Calculated properties

O vacancy near the SiO₂/4H-SiC interface on the polar basal-plane faces, 5.2 Å into the amorphous SiO2 from interface 1, the Si face, (0001), of 4H-SiC against SiO2, total charge 0, reaction: Si-Si + HF → Si-F + H-Si | r2SCAN (remark: one path at one site in one model; only H's modes are counted, with one too many at the saddle; not checked against measurements) | zero-point energy of the transition state minus that of the reactant state, with hydrogen -0.133 eV | change in forward barrier height due to zero-point energy, deuterated -0.094 eV | zero-point vibrational energy correction to the reverse activation barrier, ordinary hydrogen (¹H) -0.086 eV | ZPE(transition state) − ZPE(final state) for deuterium -0.060 eV | ZPE correction to ΔE_rxn with ordinary hydrogen (protium) -0.047 eV | difference in zero-point energy between products and reactants, with deuterium -0.033 eV
an O vacancy near the interface of amorphous SiO2 on amorphous InGaZnO4, 3.3 Å into the amorphous InGaZnO4 from interface 1, total charge +2, reaction: H in the O vacancy + H on a nearby anion → the vacancy + H2 | r2SCAN (remark: one path at one site in one model; only H's modes are counted; not checked against measurements) | zero-point energy of the transition state minus that of the reactant state, with hydrogen -0.099 eV | change in forward barrier height due to zero-point energy, deuterated -0.070 eV | zero-point vibrational energy correction to the reverse activation barrier, ordinary hydrogen (¹H) -0.056 eV | ZPE(transition state) − ZPE(final state) for deuterium -0.039 eV | ZPE correction to ΔE_rxn with ordinary hydrogen (protium) -0.044 eV | difference in zero-point energy between products and reactants, with deuterium -0.031 eV
O-vacancy defect near the interface of an amorphous HfO₂ film on amorphous In₃GaZn₂O₈, 1.2 Å into the amorphous HfO2 from interface 2, total charge +2, reaction: H in the O vacancy + H on a nearby anion → the vacancy + H2 | r2SCAN (remark: one path at one site in one model; an end point may not be fully relaxed; may include a change elsewhere in the stack; the reactants have a lower arrangement; only H's modes are counted; not checked against measurements) | zero-point energy of the transition state minus that of the reactant state, with hydrogen -0.106 eV | change in forward barrier height due to zero-point energy, deuterated -0.075 eV | zero-point vibrational energy correction to the reverse activation barrier, ordinary hydrogen (¹H) -0.011 eV | ZPE(transition state) − ZPE(final state) for deuterium -0.008 eV | ZPE correction to ΔE_rxn with ordinary hydrogen (protium) -0.095 eV | difference in zero-point energy between products and reactants, with deuterium -0.067 eV
a regular Hf-O bond near the interface of amorphous HfO2 on amorphous InGaZn4O7, 0.9 Å into the amorphous HfO2 from interface 1, total charge 0, reaction: Hf-O + H2 → Hf-H + H-O | r2SCAN (remark: one path at one site in one model; an end point may not be fully relaxed; more than one step, with one saddle converged; the path dips below its start; only H's modes are counted; not checked against measurements) | zero-point energy of the transition state minus that of the reactant state, with hydrogen -0.100 eV | change in forward barrier height due to zero-point energy, deuterated -0.071 eV | zero-point vibrational energy correction to the reverse activation barrier, ordinary hydrogen (¹H) -0.107 eV | ZPE(transition state) − ZPE(final state) for deuterium -0.076 eV | ZPE correction to ΔE_rxn with ordinary hydrogen (protium) 0.007 eV | difference in zero-point energy between products and reactants, with deuterium 0.005 eV
SiO₂ on Si₀.₇₅Ge₀.₂₅(001) with the in-plane lattice parameter of the Si₀.₇₅Ge₀.₂₅ fixed to that of Si, Si dangling bond (backed by two Si and one Ge, a model of the Pb1 centre) near the interface, 1.0 Å into the Si0.75Ge0.25 from interface 1, total charge 0, reaction: Si• + HF → Si-F + H | r2SCAN (remark: one path at one site in one model; a route with other bond changes is lower; an end point may not be fully relaxed; more than one step, with one saddle converged; the path dips below its start; only H's modes are counted; not checked against measurements) | zero-point energy of the transition state minus that of the reactant state, with hydrogen -0.251 eV | change in forward barrier height due to zero-point energy, deuterated -0.177 eV | zero-point vibrational energy correction to the reverse activation barrier, ordinary hydrogen (¹H) 0.021 eV | ZPE(transition state) − ZPE(final state) for deuterium 0.015 eV | ZPE correction to ΔE_rxn with ordinary hydrogen (protium) -0.271 eV | difference in zero-point energy between products and reactants, with deuterium -0.192 eV